SrSe (100) grown on YOF (0001) by r2SCAN+rVV10 with HSE06 band edges → valence band offset E_v(SrSe) − E_v(YOF) 2.70 eV, conduction band offset E_c(SrSe) − E_c(YOF) -1.02 eV
InGaO3 (0001) grown on rhombohedral CuAlO2 (11-20), coincidence cell 2 by r2SCAN+rVV10 with HSE06 band edges → valence band offset E_v(InGaO3) − E_v(CuAlO2) -2.35 eV, conduction band offset E_c(InGaO3) − E_c(CuAlO2) -2.55 eV
P-3m1 Ba3MgNb2O9(11-20) on Fd-3m Ca2Ta2O7(110) by r2SCAN+rVV10 with HSE06 band edges → valence band offset E_v(Ba3MgNb2O9) − E_v(Ca2Ta2O7) -1.51 eV, conduction band offset E_c(Ba3MgNb2O9) − E_c(Ca2Ta2O7) -0.966 eV
Nd2O3 (0001) grown on trigonal La2O3 (0001), coincidence cell 2 by r2SCAN+rVV10 with HSE06 band edges (remark: 4f levels left out) → valence band offset E_v(Nd2O3) − E_v(La2O3) 0.0352 eV, conduction band offset E_c(Nd2O3) − E_c(La2O3) 0.0337 eV
InP (110) grown on CdGeAs2 (110) by r2SCAN+rVV10 with HSE06 band edges → valence band offset E_v(InP) − E_v(CdGeAs2) -0.480 eV, conduction band offset E_c(InP) − E_c(CdGeAs2) 0.448 eV
AlP (110) grown on TiO2 (112) (I41/amd), coincidence cell 2 by r2SCAN+rVV10 with HSE06 band edges → valence band offset E_v(AlP) − E_v(TiO2) 2.05 eV, conduction band offset E_c(AlP) − E_c(TiO2) 0.721 eV
Ba3As2O8 (0001) grown on SnWO4 (010) by r2SCAN+rVV10 with HSE06 band edges → valence band offset E_v(Ba3As2O8) − E_v(SnWO4) -1.39 eV, conduction band offset E_c(Ba3As2O8) − E_c(SnWO4) 3.10 eV
I-42d CuInS2(110) on Pm-3m LaAlO3(110) by r2SCAN+rVV10 with HSE06 band edges → valence band offset E_v(CuInS2) − E_v(LaAlO3) 2.31 eV, conduction band offset E_c(CuInS2) − E_c(LaAlO3) -1.37 eV